PtSeO4 [No. 15] | r2SCAN | mass density 5.79 g/cm3 | decomposition energy (negative if stable) 229 meV per atom | atomization energy per atom 3.73 eV/atom
Li3Cu2W4O16 [No. 1] | r2SCAN+U | mass density 6.88 g/cm3 | decomposition energy (negative if stable) 56 meV per atom
CoPt3O6 [Cmmm] | r2SCAN+U | mass density 11.00 g/cm3 | decomposition energy (negative if stable) -35 meV per atom
Pr2CuBi4 [No. 115] | r2SCAN+rVV10 | mass density 9.71 g/cm3 | decomposition energy (negative if stable) 3 meV per atom | electronic density of states at the Fermi level N(E_F) 0.40 per eV per atom
rhombohedral Ni3C | r2SCAN | mass density 8.15 g/cm3 | decomposition energy (negative if stable) 76 meV per atom | atomization energy per atom 5.32 eV/atom | electronic density of states at the Fermi level N(E_F) 0.67 per eV per atom [measured: Ni3C (trigonal, R-3c): density = 7.957 g/cm³]
V5Se4 [No. 87], without spin polarization | r2SCAN | mass density 6.61 g/cm3 | atomization energy per atom 4.45 eV/atom | electronic density of states at the Fermi level N(E_F) 0.726 per eV per atom
Ba2MgSn6 [P-3m1] | r2SCAN | mass density 6.13 g/cm3 | decomposition energy (negative if stable) 35 meV per atom | atomization energy per atom 3.29 eV/atom | electronic density of states at the Fermi level N(E_F) 0.40 per eV per atom
CsTa(PO4)2 [No. 12] | r2SCAN | mass density 4.12 g/cm3 | decomposition energy (negative if stable) -26 meV per atom | atomization energy per atom 5.87 eV/atom